With r²SCAN, we obtain for the (010) surface of Sr2AlGeP in P21/m (12.7 Å film) an E<sub>vac</sub> − E<sub>VBM</sub> of 3.47 eV.
Calculations on Sb<sub>2</sub>Se<sub>2</sub>Te in C2/m, no. 12 with PET-MAD-S 1.6+D3(BJ) (machine-learned potential) yield a bulk elastic modulus of 37 GPa.
With HSE, we obtain for a substitutional Si impurity at the Al site (SiAl) (site 2 of 3) in ordered In<sub>0.25</sub>Al<sub>0.75</sub>P in Pm, no. 6 (1 of 12 replaced) (remark: doubtful: it includes the strain energy of another functional's geometry) a substitution energy of 2.35 eV.
Calculations on In<sub>8</sub>GaBi<sub>2</sub> in Immm, no. 71 with r²SCAN yield an a-axis lattice constant of 4.532 angstrom, a b of 8.137 angstrom, a unit cell dimension c of 16.50 angstrom, a density of 7.676 g/cc, an average nearest-neighbor distance ⟨d<sub>NN</sub>⟩ of 3.107 angstrom and a minimum distance between any two atoms of 3.013 angstrom.
Calculations on NiAu(1 0 0) in P4/nmm, no. 129 (slab thickness = 11.3 Å) with HSE yield a computed band-gap energy of 0.00 eV.
With r²SCAN, we obtain for a substitutional Ti impurity at the Au site (TiAu) (next to 9 Au and 3 Sn) in ζ′-Au<sub>5</sub>Sn (1 of 20 replaced) a density of states within about 0.4 eV of the Fermi energy of 0.390 states/eV per atom.
Calculations on Pb<sub>5</sub>Sn<sub>2</sub>Se<sub>7</sub>(0 1 0) in C2/m, no. 12 (slab thickness = 13.4 Å) with GGA-PBEsol yield an average nearest-neighbor distance ⟨d<sub>NN</sub>⟩ of 2.826 angstrom, a separation of the film's two opposite outermost atomic planes of 12.27 angstrom and a minimum distance between any two atoms of 2.723 angstrom.
Calculations on La<sub>2</sub>Ir(10-10) in P-3m1, no. 164 (slab thickness = 14.6 Å) with rev-vdW-DF2 yield a vacuum work function of 2.92 eV.